crystal	space group	method	remark	net spin moment [μB per atom]
tetragonal NbMnCo2As2	I-42d	GGA-PBE	-	0.67
CsWIF6	R3m	r²SCAN	-	0.00
CaFeO3	Pnma	r²SCAN+rVV10	the magnetic order is undecided	0.76
ErZnF5	Immm	GGA-PBEsol	4f moments left out	0.00
cubic HfSi	Pm-3m	r²SCAN	-	0.00
rhombohedral Mg2WTe2Cl4	R3m	r²SCAN+rVV10	-	0.00
cubic RhH2	Fm-3m	r²SCANh	-	0.00
cubic KAgNi2F6	Fm-3m	GGA-PBE	-	0.00
orthorhombic SbSI	Pnma	GGA-PBE	-	0.00
orthorhombic MgCdSe2	Cmmm	r²SCAN+rVV10	-	0.00
monoclinic LaYOSe2	P21/m	r²SCAN+rVV10	-	0.00
rhombohedral Ti2SbTe2	R-3m	r²SCAN+rVV10	-	0.00
rhombohedral PbCdF6	R-3	r²SCAN+rVV10	-	0.00
HfTa2B7	C2/m	r²SCAN	-	0.00
ScOsSi	P-62m	r²SCAN	-	0.00
tetragonal Li2PbGeS4	I-42m	GGA-PBE	-	0.00